r2SCAN+rVV10 gives CsLa2CuSe4 [Cmcm] a 300 K lattice thermal conductivity (LTC) in the lowest-κ direction from r2SCAN Boltzmann transport calculations of 1.52 W m-1 K-1, an off-diagonal share of the phonon thermal conductivity at room temperature (r2SCAN including dispersion interactions) of 8 %, a mode-averaged phonon linewidth normalized by frequency at room temperature in r2SCAN with van der Waals corrections of 2.4 %, a r2SCAN Boltzmann-transport lattice thermal conductivity anisotropy (highest/lowest direction) at room temperature of 1.70, a Λ50 at room temperature (phonon BTE, r2SCAN) of 30.8 nm and an average lattice thermal conductivity κL at room temperature without isotope scattering (Boltzmann transport equation, r2SCAN) of 1.96 W m-1 K-1.